r2SCAN on HSE06 geometries run on ordered Hf0.5Zr0.5O2 (Pc), complex formed by F replacing O and Sc replacing Hf (F_{O}–Sc_{Hf}), polar orthorhombic phase, Hf and Zr in alternate (001) planes, charge -1, spin 1/2, on the O site with 2 Hf and 1 Zr at a mean 2.11 Å, about C1 symmetry, nucleus: Zr with 6 O at 2.08 to 2.27 Å and 1 F at 2.34 Å, with the most spin (remark: hardly checked against measurements for such a metal; the orbital term is left out, and may be large; the isotropic part lacks core polarization; in a test radical the isotropic part was over 25% off the all-electron value) finished: axial ⁹¹Zr hyperfine coupling b (A∥ = a + 2b) = -15.1 MHz
DD-PBE0 on HSE06 geometries run on monoclinic ZrO2 (P21/c), Al on Zr's site next to Hf on Zr's site, charge 0, spin 1/2, about C1 symmetry, nucleus: Zr with 7 O at 2.03 to 2.33 Å, 2.33 Å from the atom with the most spin (remark: a lower, rearranged state exists; the isotropic part lacks core polarization) finished: axial ⁹¹Zr hyperfine coupling b (A∥ = a + 2b) = 0.60 MHz
PBEsol on HSE06 geometries run on zircon (ZrSiO4), complex formed by P replacing Si and a Si-site vacancy (P_{Si}–V_{Si}), charge 0, spin 1/2, about Cs symmetry, nucleus: Zr with 8 O at 2.11 to 2.27 Å, 4.83 Å from the atom with the most spin (remark: the isotropic part lacks core polarization) finished: axial ⁹¹Zr hyperfine coupling b (A∥ = a + 2b) = 0.02 MHz
r2SCAN on HSE06 geometries run on wurtzite aluminum nitride, complex formed by Zr replacing Al and Zr replacing Al (Zr_{Al}–Zr_{Al}), charge +1, spin 1/2, about Cs symmetry, nucleus: Zr with 4 N at 2.04 to 2.09 Å, part of the defect and with the most spin, mean of 2 alike (remark: hardly checked against measurements for such a metal; the orbital term is left out, and may be large; the isotropic part lacks core polarization; in a test radical the isotropic part was over 25% off the all-electron value) finished: axial ⁹¹Zr hyperfine coupling b (A∥ = a + 2b) = -25.6 MHz